First-principles data

cubic BaSnO3, barium interstitial migration, ion charge: 2, path: the easiest by HSE06 on a learned potential's paths => diffusion energy barrier 0.70 eV
Al8SbAs7 (space group F-43m), interstitial arsenic by r²SCAN with HSE06 band edges => number of unpaired electrons (q = +1) 0.00, number of unpaired electrons (q = 0) 1, number of unpaired electrons (q = -1) 0.00
Ta4WMn (1 0 0) (space group P4/mmm), half a plane of Ta2Mn termination above Ta2W by r²SCAN => surface energy 3.33 J/m²
PtO2N2 (space group R-3m), N vacancy by r²SCAN+rVV10 with HSE06 band edges => zero-phonon line (ZPL) for hole capture at q = -1 2.28 eV, E_rel (h⁺ capture at q = -1) 0.28 eV, average phonon energy for hole capture in charge state -1 64 meV, lower limit on the Huang–Rhys factor for hole capture by a center of charge -1 4.4, classical barrier for nonradiative hole capture in charge state -1 3.57 eV, peak emission energy Eem for hole capture at charge -1 (if radiative) 2.00 eV
diamond (C), nitrogen at a substitutional site complexed with beryllium at a substitutional site by HSE => binding energy Eb for Be_C^{0} + N_C^{+} ⇌ (Be_C–N_C)^{+} (energy released on pairing) 2.44 eV, binding energy Eb for Be_C^{-} + N_C^{+} ⇌ (Be_C–N_C)^{0} (energy released on pairing) 3.32 eV, binding energy Eb for Be_C^{2-} + N_C^{+} ⇌ (Be_C–N_C)^{-} (energy released on pairing) 4.29 eV
Ta6O13(TeO3)2 (space group P63/m), O vacancy, site 12i at 0.06 0.63 0.56, in the growth that favours it most by r²SCAN+rVV10 with HSE06 band edges => formation energy in the +2 charge state with the Fermi level at the valence band maximum -3.05 eV, formation energy in the +1 charge state with the Fermi level at the valence band maximum -0.43 eV, formation energy in the 0 charge state with the Fermi level at the valence band maximum 1.92 eV
ScAlTeO6 (space group P-31c), aluminum on the tellurium site, under the most favorable growth conditions for the defect by r²SCAN with HSE06 band edges (remark: further charges may be stable) => formation energy in the 0 charge state with the Fermi level at the valence band maximum 5.09 eV, formation energy in the -1 charge state with the Fermi level at the valence band maximum 6.96 eV, formation energy in the -2 charge state with the Fermi level at the valence band maximum 8.57 eV, formation energy in the -3 charge state with the Fermi level at the valence band maximum 11.02 eV
NiCr2O4 (space group Ima2), neutral oxygen vacancy, 8c site (0.03, 0.74, 1.0), under O-rich conditions by r²SCAN+U => ΔM_tot 0.0 μB
Sr(NO3)2 (1 1 1) (space group Pa-3), 3 O termination above 3 O and 3 N, from the bulk band edges by HSE => electron affinity χ 3.93 eV
CaV0.625Zr0.375O3 (space group Pnma), substitutionally disordered alloy by r²SCAN+U => formation energy from the elements -3.20 eV per atom
Pb2ZrTiO6 (space group P4mm), interstitial hydrogen atom by HSE => ε(+/0) − Ev 2.96 eV, Ec − ε(+/0) 0.51 eV, ε(0/−) − Ev 3.47 eV, Ec − ε(0/−) 0.00 eV
Ca3AlN3 (1 0 0) (space group P2_1/c), Ca termination above Ca and N by r²SCAN => surface energy 1.05 J/m²
anatase TiO2 (space group I41/amd), La on Ti's site by DD-RSH-CAM => E_ZPL (electron capture, initial charge 0) 2.65 eV, lattice reorganization energy λ (e⁻ capture, initial q = 0) 1.72 eV, avg. phonon energy (e⁻ capture at q = 0) 53 meV, Huang–Rhys factor S (lower bound, electron capture, q = 0) 32.1, configuration-coordinate crossing-point barrier for electron capture by the 0 charge state 0.13 eV, luminescence band maximum for radiative capture of an electron by the defect with charge 0 0.94 eV
YPd2Si2 (1 0 1) (space group I4/mmm), Y termination above Pd by r²SCAN => work function 2.52 eV
MgZn2TeO6 (space group C2/c), magnesium vacancy diffusion, ion charge: 2, path: the easiest by HSE06 on a learned potential's paths => diffusion energy barrier 1.72 eV
Ti3CuO (0 0 1) (space group Cmcm), Ti termination above O by r²SCAN => work function 3.55 eV